Simulation summary

Formula  Symmetry  Case  Method  Remark  (S²σ/τ)_max at T = 300 K [×10¹⁰ W/(m K² s)]  (S²σ/τ)_max at T = 600 K [×10¹⁰ W/(m K² s)]  (S²σ/τ)_max at T = 900 K [×10¹⁰ W/(m K² s)]
monoclinic Cu2HgSnSe3S  Cm, No. 8  electrons  r²SCAN + spin-orbit coupling  The undoped crystal's own electrons and holes change the coefficient by 10 μV/K or more up to 10¹⁸ per cm³ at 300 K, up to 10¹⁹ at 600 K and up to 10²⁰ at 900 K, and the second set's often at heavier doping and lower temperature too. Those values hang on the gap, and on giving electrons and holes the same relaxation time. r2SCAN can close a real gap. HSE06 gives these bands a gap of 0.40 eV  3.3  12  22
triclinic CeHf3O8  P-1, No. 2  electrons  HSE06 + spin-orbit coupling  The electrons are so heavy that they may hop rather than move in bands, which the calculation assumes  0.79  0.62  0.52
M-YTaO4  C2/c, No. 15  holes  HSE06 + spin-orbit coupling  -  8.6  21  30
BaGa2(P2O7)2  P-1  holes  r²SCAN + spin-orbit coupling  The holes are so heavy that they may hop rather than move in bands, which the calculation assumes  8.4  9.6  10